Task: estimate the r²SCAN+U result for monoclinic VRb3F6 (C2/m, No. 12).
Answer: separation of the two highest valence bands in the VBM spin channel 0.00 eV

Q: What does r²SCAN give for hexagonal Ir2ZrBa3O9 (P6_3/mmc, No. 194)?
A: The ε_1 at 633 nm is 8.7 and the imaginary permittivity ε″ at 633 nm is 2.4.

Task: estimate the r²SCAN result for hexagonal ZrHfCS (P6_3mc, No. 186).
Answer: E_F-referenced center of mass of the occupied S 3p partial DOS -5.43 eV

Task: estimate the r²SCAN result for orthorhombic GaInPd (Pnma, No. 62) (remark: metallic, and in good metals electrons carry most of the heat).
Answer: Pugh ratio (K/G) 3.60, longitudinal speed of sound 3.97 km s⁻¹, transverse wave speed c_T 1.79 km s⁻¹, mean acoustic wave velocity 2.02 km s⁻¹, Debye temperature 230 K and amorphous limit of the lattice thermal conductivity 0.62 W/m-K

Task: estimate the r²SCAN result for orthorhombic Ni4Ba3Ge4 (Immm, No. 71).
Answer: interband ε_2 at 3 eV 7.0 and interband ε_2 at 5 eV 6.0

Q: What does r²SCAN+rVV10 give for SrRh4Bi12 (Im-3)?
A: The calculated electronic band gap E_g with SOC included is 0.00 eV.

Task: estimate the HSE06 result for cubic HoLiFr2Br6 (Fm-3m, No. 225) (remark: 4f levels left out).
Answer: calculated band gap E_g 5.45 eV

Task: estimate the r²SCAN+rVV10 shifted to the HSE06 gap result for orthorhombic LiNH7B (Pnma, No. 62).
Answer: zero-frequency electronic refractive index 1.49, electronic dielectric constant 2.21, index of refraction n for 589 nm light 1.50, optical anisotropy Δn in the long-wavelength limit 0.022, birefringence Δn at 589 nm 0.022 and Abbe number 55

Task: estimate the r²SCAN+U result for monoclinic PdCuAc2O6 (P2_1/c, No. 14).
Answer: calculated band gap E_g 0.95 eV

Q: What does r²SCAN+rVV10 give for tetragonal IrCsP (P4/nmm, No. 129)?
A: The d_NN(Ir–P) is 2.35 Å and the d_NN(Cs–P) is 3.49 Å.

Q: What does r²SCAN give for tetragonal ZnPd2Hf (I4/mmm, No. 139)?
A: The Fermi-level DOS projected onto Hf 5d orbitals (per eV per Hf atom) is 0.35, the Fermi-level DOS projected onto Pd 4d orbitals (per eV per Pd atom) is 0.16 and the Fermi-level DOS projected onto Zn 3d orbitals (per eV per Zn atom) is 0.004.

Task: estimate the r²SCAN result for TaNb14Ga (P4/mmm).
Answer: ρλ product along the least favorable axis 7.29 ×10⁻¹⁶ Ω m²

Task: estimate the r²SCAN result for monoclinic PuCu2Li2S4 (C2/m, No. 12).
Answer: volume 18.6 A^3/atom

Q: What does r²SCAN give for triclinic Y2GeO7C (P-1, No. 2)?
A: The electric field gradient V_zz at Ge is 5.83 ×10²¹ V/m², the asymmetry parameter of the electric field gradient at Ge is 0.39, the magnitude of the Ge quadrupole coupling constant is 27.6 MHz, the max. NQR freq. (Ge) is 4.55 MHz, the electric field gradient V_zz at C is 3.08 ×10²¹ V/m² and the asymmetry parameter of the electric field gradient at C is 0.12.

Task: estimate the r²SCAN result for rhombohedral Sc8O3N5 (R-3m, No. 166) (remark: metallic, and in good metals electrons carry most of the heat).
Answer: Pugh ratio (K/G) 1.34, longitudinal speed of sound 9.61 km s⁻¹, transverse wave speed c_T 5.88 km s⁻¹, mean acoustic wave velocity 6.49 km s⁻¹, Debye temperature 864 K and amorphous limit of the lattice thermal conductivity 2.4 W/m-K

Task: estimate the r²SCAN result for orthorhombic Ac2CN3Cl (Cmmm, No. 65).
Answer: hole effective mass along c 0.72 m0, b-axis hole mass m_h,b 3.6 m0 and a-axis hole effective mass 4.8 m0

Task: estimate the r²SCAN result for orthorhombic Zn2CuMg3 (Cmcm, No. 63).
Answer: interband ε_2 at 3 eV 5.8 and interband ε_2 at 5 eV 1.9

Q: What does r²SCAN+U give for monoclinic Np2NaF8 (C2/m, No. 12)?
A: The electric field gradient V_zz at Na is -1.15 ×10²¹ V/m², the asymmetry parameter of the electric field gradient at Na is 0.59, the magnitude of the Na quadrupole coupling constant is 2.89 MHz and the max. NQR freq. (Na) is 1.53 MHz.

Task: estimate the r²SCAN result for epsilon1-Cu3Ge (Pmmn, No. 59).
Answer: DOS at the Fermi level 0.26 per eV per atom

Q: What does r²SCAN shifted to the HSE06 gap give for tetragonal TcCsF8 (P4/nmm, No. 129)?
A: The index of refraction at 589 nm for light polarized perpendicular to the c-axis is 1.83 and the c-axis refractive index at 589 nm is 1.81.

Task: estimate the r²SCAN result for hexagonal InAu6Pd (P-6m2, No. 187).
Answer: Bader volume averaged over Pd sites 15.8 Å^3, Bader volume averaged over Au sites 18.3 Å^3 and Bader volume averaged over In sites 14.7 Å^3

Q: What does r²SCAN give for monoclinic In2Au5Cu5 (C2/m, No. 12)?
A: The volume is 15.7 A^3/atom.

Q: What does r²SCAN+rVV10 give for monoclinic C4H10CuIN2 (C2/m, No. 12)?
A: The d_NN(N–H) is 1.02 Å, the d_NN(H–C) is 1.09 Å, the d_NN(N–Cu) is 2.10 Å and the d_NN(Cu–I) is 2.63 Å.

Task: estimate the r²SCAN+U result for monoclinic CrMn2Na2O6 (C2, No. 5).
Answer: d_NN(Mn–O) 1.87 Å, d_NN(Cr–O) 1.98 Å and d_NN(Na–O) 2.31 Å

Task: estimate the r²SCAN result for tetragonal ZnHf4Mg (P4/mmm, No. 123).
Answer: DOS at the Fermi level 0.72 per eV per atom

Task: estimate the r²SCAN+rVV10 result for Ag2SiTe3 (Cmc21).
Answer: average partial charge on silver by Bader partitioning 0.15 e, average partial charge on silicon by Bader partitioning 0.86 e and average partial charge on tellurium by Bader partitioning -0.38 e

Task: estimate the r²SCAN+rVV10 result for orthorhombic MnCs2SiSe4 (Fddd, No. 70).
Answer: largest local spin moment inside an integration sphere 4.21 Bohr magnetons

Task: estimate the r²SCAN+rVV10 result for As2S5 (Fdd2).
Answer: Bader volume averaged over As sites 22.6 Å^3 and Bader volume averaged over S sites 28.9 Å^3

Task: estimate the r²SCAN result for cubic Mn3S4 (Fd-3m, No. 227).
Answer: reflection dip wavelength λ_dip 600 nm and dip reflectance 20 %

Task: estimate the r²SCAN result for monoclinic Al3AgY6 (P2_1/m, No. 11).
Answer: magnetization 0.028 T and spin polarization of the density of states at the Fermi level 8 %

Task: estimate the r²SCAN result for tetragonal SnRh3 (I4/mmm, No. 139).
Answer: ρλ product along the least favorable axis 18.4 ×10⁻¹⁶ Ω m² and degree of spin polarization of the current 53 %

Task: estimate the r²SCAN result for D019 InNi3.
Answer: magnitude of the In quadrupole coupling constant 11.2 MHz and max. NQR freq. (In) 1.82 MHz